r2SCAN+SOC predicts that TlAgSe (space group Pnma) has an electron effective mass of 0.26 m_e.